DFT results

With DFT-LDA, we obtain for AuIr₃Hf₄ in Pm, monoclinic a D(E) averaged from about 0.2 eV below to about 0.2 eV above EF of 0.643 states/eV per atom.
Calculations on Sn₂Ge₅Se₃Te₄ in Cm, monoclinic (under biaxial strain of +1% in the (100) plane) with SevenNet-l3i5 (machine-learned potential) yield a strain energy of 0.860 meV atom⁻¹ and an average of the two in-plane principal stresses (tension taken as positive) of 0.471 GPa.
Calculations on Fe₇CoB₄ in Amm2, orthorhombic (under an applied pressure of 3 GPa) with DFT (PBEsol) yield an a of 7.002 Å, a unit cell dimension b of 4.133 Å, a c lattice constant of 7.033 Å, a crystallographic density Dx of 8.046 g/cm³, an average nearest-neighbor distance ⟨dNN⟩ of 2.094 Å and a minimum first-shell coordination distance d_min of Fe of 2.117 Å.
Calculations on Pb₂ReMnNd₂ in P-4m2, tetragonal with PET-OMat-S (machine-learned potential) (remark: without LO-TO splitting) yield a maximum zone-center phonon frequency (no LO-TO splitting) of 193 cm^-1.
Calculations on BeLi₂SiTe₄ in P1, triclinic (under biaxial strain of +4.5% in the (001) plane) with DFT (PBEsol) (remark: doubtful) yield a CBM effective mass of 0.42 m_0.
Calculations on InNaTe in Cmcm, orthorhombic with PET-OMat-S (machine-learned potential) yield a bulk modulus B0 of 22 GPa.
With HSE06+BSE, we obtain for GeGaF₅ in C2/c, monoclinic (using the SnGaF₅ cell parameters) a median optical transition energy of 7.199 eV.
With LAK, we obtain for YCsS₂ in R-3m, rhombohedral a calculated direct gap Eg,dir of 3.246 eV.